r²SCAN+rVV10 run on HCl(ads) on a-Ta2O5, OH site density 4.7 /nm², molecularly adsorbed at 0.79 per nm² (remark: one small patch, and a learned potential made the glass; the surface is metastable, as it has a lower form; at best metastable, as a reacted form is lower in r2SCAN+rVV10) finished: closest H···O hydrogen-bonding contact, adsorbate Cl-H as donor = 1.77 Å, largest Δd(Cl-H) on adsorption = 0.039 Å
r²SCAN+rVV10 run on Si(nPr)Cl3 adsorbed on TiN(111), with a full layer of O in the places of the next N, and H on one O in three, molecularly adsorbed at 1.08 per nm² (remark: an idealized termination) finished: shortest hydrogen bond donated by surface O-H groups, H···Cl distance = 2.42 Å
r²SCAN+rVV10 run on O3 adsorbed on α-cristobalite SiO2(101) with 4.9 single silanols per nm², coverage 0.61 per nm², intact finished: d_min(H···O) for O-H···O hydrogen bonds donated by the surface = 2.06 Å, largest Δr(O–O) upon adsorption = 0.007 Å
r²SCAN+rVV10 run on amorphous Si3N4 with 4.3 F and 4.3 NH per nm², with adsorbed H2S, molecularly adsorbed at 0.86 per nm² (remark: one small patch, and a learned potential made the glass; the surface is metastable, as it has a lower form) finished: closest H···N hydrogen-bonding contact, adsorbate S-H as donor = 2.27 Å, largest Δd(S-H) on adsorption = 0.012 Å
r²SCAN+rVV10 run on SiMe3Cl adsorbed on amorphous Si2N2O with 1.7 NH2, 3.4 OH and 3.4 NH per nm², molecularly adsorbed at 0.85 per nm² (remark: one small patch, and a learned potential made the glass; the surface is metastable, as it has a lower form) finished: shortest hydrogen bond donated by surface O-H groups, H···Cl distance = 2.47 Å, largest Δd(Si-Cl) on adsorption = 0.031 Å
r²SCAN+rVV10 run on CF3CH2OH adsorbed on hydroxylated α-Al2O3(0001), with 15.3 bridging OH per nm², coverage 0.73 per nm², intact finished: shortest H···O hydrogen-bond distance in O-H···O, adsorbate as donor = 1.61 Å, largest Δd(O-H) on adsorption = 0.043 Å
r²SCAN+rVV10 run on HF on an AlN(0001) slab with OH on three out of four top Al atoms and H2O on the others, molecularly adsorbed at 1.00 per nm² (remark: the slab has an unscreened polarization field; the surface is metastable, as it has a lower form; at best metastable, as a reacted form is lower in r2SCAN+rVV10) finished: closest H···O hydrogen-bonding contact, adsorbate F-H as donor = 1.28 Å, largest Δd(F-H) on adsorption = 0.147 Å